{"compound": "Ga4AlBN6", "space_group": "P3m1", "method": "PBEsol", "atomic volume [Å^3/atom]": 10.3}
{"compound": "B2AsSb", "space_group": "P3m1", "system": "-0.8% biaxial strain in the (0001) plane", "method": "GW (G0W0 from PBEsol)", "computed direct band gap [eV]": 1.831}
{"compound": "Ag2CrOF4", "space_group": "Cmc2_1", "method": "r2SCAN", "highest spin magnetic moment among all atomic sites [Bohr magnetons]": 2.420}
{"compound": "Ti2SiGe3", "space_group": "C222", "system": "+1% biaxial strain in the (001) plane", "method": "PBEsol", "longest center-to-vertex distance in the Ge coordination polyhedron [Å]": 3.311, "relative change in the (001) interplanar spacing [%]": -0.365}
{"compound": "SiSn", "space_group": "Cm", "system": "+1% biaxial strain in the (001) plane", "method": "PBE0", "computed direct band gap [eV]": 1.169}
{"compound": "Fe2Ni2N", "space_group": "P4/mmm", "system": "-2.4% biaxial strain in the (001) plane", "method": "MACE-MPA-0 (machine-learned potential)", "strain energy [meV atom⁻¹]": 9.201, "mean in-plane stress σ∥ (positive = tensile) [GPa]": -6.425}
{"compound": "GeBiSb3S7", "space_group": "P3m1", "method": "r2SCAN", "direction-averaged hole mass mh (harmonic mean) [m_e]": 0.380}
{"compound": "RhIrO4", "space_group": "Cmmm", "system": "+3.38% shear strain between [100] and [001]", "method": "r2SCAN", "computed band gap Eg [eV]": 0.00}
{"compound": "B2NSb", "space_group": "R3m", "method": "PBE", "formation energy from the elements [eV atom⁻¹]": 0.66}
{"compound": "NiAl2O4", "space_group": "Fd-3m", "system": "+1.5% uniaxial strain along [110], other dimensions held", "method": "PBEsol", "highest spin magnetic moment among all atomic sites [Bohr magnetons]": 1.563, "strain energy [meV atom⁻¹]": 1.780, "applied uniaxial stress (σ > 0 for tension) [GPa]": 4.432}
{"compound": "TiSi2O6", "space_group": "C2", "method": "PET-OMAD-S+D3(BJ) (machine-learned potential)", "atomic volume [Å^3/atom]": 13.8}
{"compound": "Pr2Ta2O9", "space_group": "C2/m", "method": "PBEsol", "total magnetic moment per atom [μB per atom]": 0.15}